DFT results

formula	symmetry	theory	remark	result
orthorhombic Ba4ZnScOsMoO12	Pmmn, #59	r²SCAN+U+rVV10	-	magnetic moment 0.00 μB per atom
tetragonal CrTi2O6	P42/mnm, #136	DFT-HSE06	the magnetic order is undecided	magnetic moment 0.22 μB per atom
trigonal In8C	P-3m1, #164	DFT-r2SCAN	-	mass per unit volume 6.56 g/cm³; cohesion energy 2.95 eV atom⁻¹; D(E_F) 0.39 per eV per atom
hexagonal CuSb	P63/mmc, #194	r²SCAN+rVV10	-	mass per unit volume 8.10 g/cm³; cohesion energy 3.43 eV atom⁻¹; D(E_F) 0.439 per eV per atom